First-principles data

PBEsol gives an isolated Co adatom on Cu(111) covered with 0.25 ML of S (remark: the same calculation in r2SCAN+rVV10 missed its lab check on metal adatoms; the added element's arrangement is assumed) a ΔE_ads from the free atom (negative = exothermic) of -4.912 eV. r2SCAN+rVV10 predicts that planar-constrained hexagonal h-AlN with 41.7% of the cations replaced by Sc (epitaxially strained to the (0001) plane of the wurtzite phase at +1% biaxial strain, single Al28Sc20N48 SQS) (remark: the same calculation in HSE06 missed its lab check) has a computed band gap Eg (counting any defect levels) of 1.54 eV. ωB97M-V/C-PCM//B3LYP-D4 predicts that the aqueous cleavage of the Si-N bond of Si(NH2)F2-NH2 (a cluster model of silicon nitride) by HF2⁻ (3 further explicit waters, etchant at 1 mol/L, associative path) (remark: this method missed its lab check; ωB97M-V's Si-N barriers are far below those from measured etch rates) has a free energy of activation ΔG_act (25 °C, max. rise from reactants or any prior minimum) of 45.7 kJ/mol and a lg(k/s⁻¹) per bond from Eyring theory at 25 °C and c(etchant) = 1 mol/L of 4.8. r2SCAN+rVV10 predicts that the reaction O-AlMe(OiPr)* + O3 → O-Al(OiPr)(OOOMe)* (oxidant's insertion; following O-H* + AlMe2(OiPr) → O-AlMe(OiPr)* + CH4; the grafted Al is bonded to one O and one OH of the surface) on α-cristobalite SiO2(101) terminated by 4.9 non-geminal single silanol groups per nm² (1.63 nm² supercell) has a zero-point vibrational contribution to the activation energy out of the adsorbed precursor state of 0.00 eV, a ZPE(TS) − ZPE(separated reactants) of 0.02 eV, a ZPE correction to the adsorption energy of the unreacted adsorbed state of 0.03 eV and a ΔE_ZPE of the product state, referenced to the separated reactants of 0.18 eV. PBEsol gives Hf0.5Zr0.5O2 (Pca2₁) doped with Ti at 18.8% of the cation sublattice (unstressed, a single quasi-random Hf13Zr13Ti6O64 supercell, uniform P reversal in which polar and spacer layers trade places) (remark: not checked against measurements) a polarization switching barrier of 42.0 meV per formula unit, an end-point energy difference of the switching path (final minus initial) at fixed dopant arrangement of -5.9 meV per formula unit and a spontaneous polarisation along c, taken as half the switched charge of 48.7 μC cm⁻². a collision-limit estimate on ωB97M(2)//PBE0-D3(BJ) gives the gas-phase reaction PtF5 → PtF4 + F (remark: not checked against measurements; spin-orbit coupling is treated only roughly) a log10 of the upper-bound first-order rate constant (s⁻¹) in the high-pressure limit at 200 °C of 2.0, a log10 of the upper-bound first-order rate constant (s⁻¹) in the high-pressure limit at 300 °C of 4.5 and a log10 of the upper-bound first-order rate constant (s⁻¹) in the high-pressure limit at 400 °C of 6.3. r2SCAN predicts that an In atom (neighbours O at 2.07, 2.08, 2.14, 2.21, 2.38 and 2.38 Å; nearest metal Zn at 3.07 Å; 2.69 Å from the defect) at interstitial H (charge +1; as a hydroxyl; nearest metals Ga at 2.5 Å, Ga at 2.5 Å, In at 2.7 Å, In at 2.7 Å and In at 3.0 Å) in amorphous InGaZnO4 (cooled at 3 K/ps) (remark: such values missed their lab check, which had only other elements; a learned potential made the glass) has a ¹¹⁵In quadrupolar coupling constant C_Q of 291 MHz and an EFG asymmetry parameter η of 0.28. LDA gives wurtzite AlN with Er on 8.33% of the cation sites (stress-free, one quasi-random Al44Er4N48 cell) (remark: not checked against measurements) an a-axis lattice constant of 3.146 Å and a c-axis lattice parameter of 4.983 Å. B2GP-PLYP-D3(BJ)//ωB97X-D3(BJ) gives the gas-phase dissociation MoCp(CO)3 → MoCp(CO)2 + CO (remark: not checked against measurements) a bond dissociation energy (BDE) at 0 K of 2.20 eV. HSE06 predicts that a vacancy of Ge in diamond-cubic Ge (Fd-3m) (at the measured lattice, charge -3, spin 1/2, about C1 symmetry, nucleus: Ge with 3 Ge at 2.49 to 2.53 Å, with the most spin) (remark: probably depends on the cell's size; sensitive to the k-mesh; the isotropic part lacks core polarization) has a principal HFCC A(⁷³Ge), smallest in magnitude of -174 MHz, a principal HFCC A(⁷³Ge), intermediate in magnitude of -176 MHz and a largest-magnitude principal value of the ⁷³Ge hyperfine tensor of -198 MHz. r2SCAN with HSE06 band edges gives potassium incorporated on the silicon sublattice in Si2ON2 (Cmc21, orthorhombic) (remark: an unsure finite-size correction; the host's gap may be too narrow; the carriers probably lie mostly on the host's atoms) a (-2/-3) triple acceptor level above the valence band of 3.76 eV and a (-2/-3) triple acceptor level below the conduction band of 2.85 eV. LC-ωPBE-D3(BJ)/SMD//B3LYP-D4 with no outer waters predicts that the aqueous conversion of [La(NH2OH)(H2O)7]³⁺ (dodecahedral, singlet, ligand bound by 1 O on N, protonated at amine N) to [La(NH2OH)(H2O)8]³⁺ (capped square antiprismatic, singlet, ligand bound by 1 O on NH, protonated at coordinated O on N) (balanced by liquid water; ligand, in any protonation state: hydroxylamine) (remark: not checked against measurements) has a ΔG°(25 °C) of 6.2 kJ/mol.